(101) surface of α-cristobalite SiO2 with a single-silanol density of 4.9 nm⁻², O atom (in Cl3HHfLaO2; bonded to Hf and La) of the adsorbed product of the step La-O-H* + HfCl4 → La-O-HfCl3* + HCl (earlier: LaCp3 binds at O-H and loses Cp as CpH, then H2O replaces the grafted group's Cp with OH, releasing CpH (twice)), coverage 0.61 per nm² | r2SCAN+rVV10 (remark: the product may have lower forms) | O–Hf bond length: 1.83 Å | O–La bond length: 2.37 Å | z − z(top heavy atom of the adsorbate-free surface): 0.4 Å
hydroxylated monoclinic HfO2(-111), with 2.3 terminal OH and 2.3 bridging OH per nm², surface O atom (bonded to Hf, and to Ta of the adsorbate; 0.1 Å above the adsorbate-free surface's top heavy atom) beside reacted Ta(NMe2)5 (turned into C10H31N5Ta (with H from the slab, on Hf and O)), coverage 0.76 per nm² | r2SCAN+rVV10 (remark: other products may be lower) | O–Hf bond length: 2.00 Å | O–Ta bond length to the adsorbate: 1.93 Å